Computed values

With DFT-PBE, we obtain for bcc Mo a density of electronic states g(E) within roughly 0.2 eV on either side of the Fermi level of 0.635 states/eV per atom, an average electron speed at the Fermi level of 7.807 10⁵ m/s, a polycrystalline shear modulus in the Voigt-Reuss-Hill approximation of 120.2 GPa, an aggregate Young's modulus Y (VRH) of 312.6 GPa, a stiffness matrix element C11 of 462.9 GPa and a stiffness matrix element C12 of 158.4 GPa. In experiments on Mo (Im-3m), the shear modulus is 117 GPa (297 K), the Young's modulus is 331 GPa (298 K), the C11 is 460 GPa (bcc, single crystal, 298 K) and the C12 is 176 GPa (bcc).
Calculations on the Fe-Pt-Ni compound Fe<sub>2</sub>PtNi in Cmmm, #65 (+3% biaxial strain in the (010) plane) with DFT (r2SCAN) yield a density of electronic states g(E) within roughly 0.2 eV on either side of the Fermi level of 0.657 states/eV per atom, an average electron speed at the Fermi level of 4.349 10⁵ m/s, a spin polarization around the Fermi energy of -61.76 % and a largest atomic spin magnetic moment of 3.093 Bohr magnetons.
With PBE+D3(BJ), we obtain for the silver fluoride AgF<sub>2</sub> in Fm-3m, #225 a density of electronic states g(E) within roughly 0.2 eV on either side of the Fermi level of 2.025 states/eV per atom, an average electron speed at the Fermi level of 1.051 10⁵ m/s and an energy relative to the P21/c phase of 154.3 meV per atom.
Calculations on the Fe-Ru-Ni compound Fe<sub>2</sub>RuNi<sub>2</sub> in I4mm, #107 with rSCAN yield a density of electronic states g(E) within roughly 0.2 eV on either side of the Fermi level of 0.790 states/eV per atom, a spin polarization around the Fermi energy of -36.74 % and a largest atomic spin magnetic moment of 2.945 Bohr magnetons.
Calculations on MnRhCd2 in Fm-3m (at 6 GPa) with LDA (VWN) yield a density of electronic states g(E) within roughly 0.2 eV on either side of the Fermi level of 0.581 states/eV per atom, an average electron speed at the Fermi level of 4.504 10⁵ m/s, a spin polarization around the Fermi energy of -32.28 % and a largest atomic spin magnetic moment of 3.569 Bohr magnetons.
With DFT-PBE, we obtain for the cadmium tin selenide CdSnSe<sub>2</sub> in P4mm, #99 a density of electronic states g(E) within roughly 0.2 eV on either side of the Fermi level of 0.208 states/eV per atom and an average electron speed at the Fermi level of 4.381 10⁵ m/s.
Calculations on the Mn-Fe-Pt compound MnFePt<sub>6</sub> in P4/mmm, #123 (+3% biaxial strain in the (001) plane, other dimensions held) with DFT-PBE yield a density of electronic states g(E) within roughly 0.2 eV on either side of the Fermi level of 0.864 states/eV per atom, a spin polarization around the Fermi energy of 3.10 %, a largest atomic spin magnetic moment of 3.919 Bohr magnetons, an energy difference ΔE with respect to the unstrained lattice of 36.35 meV per atom and an average in-plane stress (tensile positive) of 12.01 GPa.
Calculations on CCrNZr in R3m, #160 (-1% biaxial strain in the (0001) plane) with DFT-PBEsol (remark: not the ground state) yield a density of electronic states g(E) within roughly 0.2 eV on either side of the Fermi level of 0.613 states/eV per atom, an average electron speed at the Fermi level of 2.873 10⁵ m/s, a spin polarization around the Fermi energy of 51.74 %, a largest atomic spin magnetic moment of 2.082 Bohr magnetons, an energy difference ΔE with respect to the unstrained lattice of 3.546 meV per atom and an average in-plane stress (tensile positive) of -5.132 GPa.
With DFT (LDA), we obtain for alpha-CTa<sub>2</sub> (-0.5% biaxial strain in the (0001) plane) (remark: doubtful: the k-mesh, or the interpolation on it, may be too coarse) a density of electronic states g(E) within roughly 0.2 eV on either side of the Fermi level of 0.230 states/eV per atom and an average electron speed at the Fermi level of 3.951 10⁵ m/s.
Calculations on the hafnium niobium titanium silicide HfNbTi<sub>2</sub>Si<sub>4</sub> in Pmmm, #47 with WC yield a density of electronic states g(E) within roughly 0.2 eV on either side of the Fermi level of 0.549 states/eV per atom.
With DFT-PBE, we obtain for AsGaInN in R3m, #160 (+1.2% biaxial strain in the (0001) plane) a density of electronic states g(E) within roughly 0.2 eV on either side of the Fermi level of 0.274 states/eV per atom, an energy difference ΔE with respect to the unstrained lattice of 1.267 meV per atom and an average in-plane stress (tensile positive) of 0.972 GPa.
With PBE+D3, we obtain for Cu2SnF6 in P-31m (remark: doubtful) a density of electronic states g(E) within roughly 0.2 eV on either side of the Fermi level of 0.390 states/eV per atom and a spin polarization around the Fermi energy of -76.39 %.
Calculations on the Au-Cu-Sn compound Au<sub>3</sub>Cu<sub>3</sub>Sn<sub>2</sub> in Amm2, #38 with DFT (r2SCAN) yield a density of electronic states g(E) within roughly 0.2 eV on either side of the Fermi level of 0.259 states/eV per atom.
Calculations on the W-Co-Al compound W<sub>2</sub>CoAl<sub>5</sub> in P4/mmm, #123 (+1.5% uniaxial strain along [100]) with LAK yield a density of electronic states g(E) within roughly 0.2 eV on either side of the Fermi level of 0.262 states/eV per atom, a spin polarization around the Fermi energy of -62.22 % and a largest atomic spin magnetic moment of 1.845 Bohr magnetons.
Calculations on the yttrium tantalum boride YTaB<sub>4</sub> in Pmmm, #47 with DFT-PBEsol yield a density of electronic states g(E) within roughly 0.2 eV on either side of the Fermi level of 0.117 states/eV per atom.
With DFT (r2SCAN), we obtain for a 2D sheet of MoReS<sub>3</sub>Se a density of electronic states g(E) within roughly 0.2 eV on either side of the Fermi level of 0.572 states/eV per atom.